Computed values

1. (110) orthorhombic EuSi<sub>6</sub> surface in Cmcm, terminated by 2 Si, with 2 Si and Eu beneath: r²SCAN local magnetic moment of the topmost Eu atoms 6.85 μ_B
2. hexagonal Hf<sub>2</sub>N<sub>2</sub>Se in P6<sub>3</sub>/mmc, carbon-on-nitrogen substitution (C<sub>N</sub>): HSE (0/−1) level relative to the valence band maximum 0.18 eV, (0/−1) level's depth below the conduction band minimum 1.29 eV
3. tetragonal Na<sub>5</sub>Pr<sub>4</sub>Si<sub>4</sub>O<sub>16</sub>F in I-4, silicon vacancy (V<sub>Si</sub>): r2SCAN with HSE06 band edges N<sub>unpaired</sub> (q = +3) 1, N<sub>unpaired</sub> (q = +2) 0.00, N<sub>unpaired</sub> (q = +1) 1, N<sub>unpaired</sub> (q = 0) 0.00, N<sub>unpaired</sub> (q = -1) 1, N<sub>unpaired</sub> (q = -2) 0.00
4. tetragonal PdB<sub>2</sub>O<sub>4</sub> in I-42d, palladium vacancy (V<sub>Pd</sub>), site 4a at 0 0 0: r2SCAN with HSE06 band edges (remark: further charges may be stable) ZPL of the conduction-band-to-defect transition (initial charge state -1) 1.67 eV, relaxation energy for electron capture in charge state -1 0.32 eV, mean energy of the phonons coupled to electron capture by a center of charge -1 113 meV, lower bound on the Huang–Rhys factor S for electron capture in charge state -1 2.8, classical CC-diagram barrier to nonradiative electron trapping by a defect of charge -1 1.43 eV, free-to-bound emission peak (radiative electron capture, initial q = -1) 1.35 eV
5. zinc-blende GaP in F-43m, Mg on Ga's site next to interstitial H: HSE total magnetic moment in charge state 0 0 μ_B, total magnetic moment in charge state -2 0 μ_B
6. InSiTe3 in C2/m, interstitial H, in the growth that favours it most: r2SCAN+rVV10 with HSE06 band edges (remark: further charges may be stable) ΔH<sub>f</sub> (E<sub>F</sub> = E<sub>VBM</sub> + E<sub>g</sub>/2) 1.40 eV
7. (001) tetragonal YPdGa<sub>2</sub>Al<sub>4</sub> surface in P4/mmm, terminated by half a layer of Y, with Ga beneath: r²SCAN electron work function 3.6 eV
8. Be<sub>0.967</sub>V<sub>0.033</sub>Te in F-43m, configurationally random alloy: r²SCAN ⟨d<sub>NN</sub>(Be–Te)⟩ 2.45 Å, ⟨d<sub>NN</sub>(V–Te)⟩ 2.67 Å
9. antiperovskite Ca<sub>3</sub>BiN, bismuth vacancy (V<sub>Bi</sub>), in the growth that favours it most: r2SCAN with HSE06 band edges (remark: further charges may be stable) ΔH<sub>f</sub> (E<sub>F</sub> = E<sub>VBM</sub> + E<sub>g</sub>/2) 0.42 eV
10. Tb5Ru19P12 in P-62m, neutral Ru vacancy, site 1a at 0 0 0, Ru-rich: r²SCAN formation energy before geometry optimization 0.37 eV, change in total magnetization ΔM (4f moments not counted) 0.0 μ_B
11. rhombohedral lithium hexafluorotantalate in R-3, hydrogen interstitial defect (H<sub>i</sub>), in the growth that favours it most: r2SCAN with HSE06 band edges ΔH<sub>f</sub> (E<sub>F</sub> = E<sub>VBM</sub> + E<sub>g</sub>/2) 0.33 eV
12. Sr3CaHf4O12 in Pm, Hf on Ca's site, in the growth that favours it most: r2SCAN with HSE06 band edges defect formation energy of the +2 charge state for E<sub>F</sub> at the valence band edge -7.65 eV, defect formation energy of the +1 charge state for E<sub>F</sub> at the valence band edge -2.46 eV, defect formation energy of the 0 charge state for E<sub>F</sub> at the valence band edge 3.05 eV, defect formation energy of the -1 charge state for E<sub>F</sub> at the valence band edge 8.66 eV, defect formation energy of the -2 charge state for E<sub>F</sub> at the valence band edge 14.48 eV, defect formation energy of the -3 charge state for E<sub>F</sub> at the valence band edge 20.54 eV
13. 2H-molybdenum sulfoselenide, fluorine-on-selenium substitution (F<sub>Se</sub>), in the growth that favours it most: r2SCAN+rVV10 with HSE06 band edges ΔH<sub>f</sub> (E<sub>F</sub> = E<sub>VBM</sub> + E<sub>g</sub>/2) 1.37 eV
14. (011) triclinic MnSb<sub>2</sub>F<sub>12</sub> surface in P-1, F-terminated, with F and F beneath: r2SCAN+U+rVV10 local magnetic moment of the topmost Mn atoms 4.24 μ_B
15. monoclinic ZrTeSe<sub>2</sub> in P2<sub>1</sub>/m: r2SCAN+rVV10 electron affinity (EA) of a single layer 4.95 eV, layer thickness d (between outermost atomic centres) 6.87 Å, monolayer strain on release from the crystal 0.0 %, layer-to-layer distance in the crystal 9.78 Å, shortest interlayer contact distance d<sub>min</sub> 4.04 Å
16. (001) tetragonal AgCuAl<sub>2</sub>S<sub>4</sub> surface in I-42m, terminated by Cu (out of AgCu), with 2 S beneath, from the bulk band edges: r²SCAN VBM depth below vacuum 5.1 eV
17. monoclinic TlTaOBr<sub>2</sub>Cl<sub>2</sub> in C2: r2SCAN+rVV10 electron affinity (EA) of a single layer 5.00 eV, layer thickness d (between outermost atomic centres) 3.71 Å, layer-to-layer distance in the crystal 5.99 Å, shortest interlayer contact distance d<sub>min</sub> 3.68 Å
18. rock-salt BaS in Fm-3m, interstitial Li, in the growth that favours it most: r2SCAN+rVV10 with HSE06 band edges defect formation energy of the +1 charge state for E<sub>F</sub> at the valence band edge -2.24 eV, defect formation energy of the 0 charge state for E<sub>F</sub> at the valence band edge 0.84 eV
19. ErCo2Si2 in I4/mmm, (001) surface, ending in half a plane of Er over Si: r²SCAN directionally averaged tensile surface stress 0.9 N/m
20. rhombohedral SrCaNF in R3m, lithium-on-strontium substitution (Li<sub>Sr</sub>), in the growth that favours it most: r2SCAN with HSE06 band edges (remark: further charges may be stable) defect formation energy of the 0 charge state for E<sub>F</sub> at the valence band edge 1.30 eV, defect formation energy of the -1 charge state for E<sub>F</sub> at the valence band edge 2.10 eV
21. tetragonal SrCu<sub>2</sub>O<sub>2</sub> in I4<sub>1</sub>/amd, thulium-on-strontium substitution (Tm<sub>Sr</sub>), in the growth that favours it most: r2SCAN with HSE06 band edges ΔH<sub>f</sub> (E<sub>F</sub> = E<sub>VBM</sub> + E<sub>g</sub>/2) 1.71 eV
22. orthorhombic NaH<sub>2</sub>Cl in Cmcm: HSE calculated single-layer band gap 7.35 eV
23. tetragonal Ca<sub>3</sub>BN<sub>3</sub> in P4/mmm, carbon-on-nitrogen substitution (C<sub>N</sub>), site 2g at 0 0 0.33: r2SCAN with HSE06 band edges (0/−1) level relative to the valence band maximum 0.05 eV, (0/−1) level's depth below the conduction band minimum 1.28 eV
24. rhombohedral lead zirconate titanate 50/50 in R3m, chromium interstitial defect (Cr<sub>i</sub>): r2SCAN with HSE06 band edges (remark: further charges may be stable) (+6/+5) level relative to the valence band maximum 0.29 eV, (+6/+5) level's depth below the conduction band minimum 3.60 eV, (+5/+4) level relative to the valence band maximum 0.50 eV, (+5/+4) level's depth below the conduction band minimum 3.39 eV, (+4/+3) level relative to the valence band maximum 0.99 eV, (+4/+3) level's depth below the conduction band minimum 2.90 eV
25. (010) monoclinic Na<sub>2</sub>CoGeO<sub>4</sub> surface in Pc, O-terminated, with NaCo, O and O beneath, from the bulk band edges: HSE VBM depth below vacuum 5.5 eV
26. (110) orthorhombic praseodymium metaphosphate surface in C222<sub>1</sub>, PrO-terminated, with 2 O beneath, from the bulk band edges: HSE (remark: 4f levels left out) electron affinity (EA) 0.3 eV
27. monoclinic ordered ScI<sub>0.5</sub>Br<sub>1.5</sub> in C2/m: r2SCAN+rVV10 layer exfoliation energy 12.8 meV/Å^2, energy of exfoliation 53 meV atom⁻¹, exfoliation energy from a more stable stacking 13.1 meV/Å^2
28. Cu2MoSe4 in P-42m, Mo vacancy: r2SCAN+rVV10 with HSE06 band edges N<sub>unpaired</sub> (q = -1) 1
29. orthorhombic magnesium orthogermanate in Pnma, germanium self-interstitial (Ge<sub>i</sub>): r2SCAN with HSE06 band edges ZPL of the conduction-band-to-defect transition (initial charge state +3) 3.55 eV, relaxation energy for electron capture in charge state +3 1.31 eV, mean energy of the phonons coupled to electron capture by a center of charge +3 61 meV, lower bound on the Huang–Rhys factor S for electron capture in charge state +3 21.5, classical CC-diagram barrier to nonradiative electron trapping by a defect of charge +3 0.95 eV, free-to-bound emission peak (radiative electron capture, initial q = +3) 2.23 eV
30. Zn2Si2AsP3 in C2, Si vacancy: r2SCAN with HSE06 band edges (remark: further charges may be stable) ZPL of the conduction-band-to-defect transition (initial charge state +1) 1.25 eV, relaxation energy for electron capture in charge state +1 0.47 eV, mean energy of the phonons coupled to electron capture by a center of charge +1 27 meV, lower bound on the Huang–Rhys factor S for electron capture in charge state +1 17.5, classical CC-diagram barrier to nonradiative electron trapping by a defect of charge +1 0.32 eV, free-to-bound emission peak (radiative electron capture, initial q = +1) 0.77 eV
31. Sr3Ti2VO9 in C2/m, (110) surface, ending in half a plane of O over SrTiO, from the bulk band edges: HSE VBM depth below vacuum 6.6 eV
32. Fe2TeO6 in P42/mnm, (110) surface, ending in 3 O over Fe4Te2O6: r2SCAN+U energy of occupied surface states above the valence band maximum 0.70 eV, energy of the lowest unoccupied surface state below the CBM 0.45 eV, directionally averaged tensile surface stress 0.8 N/m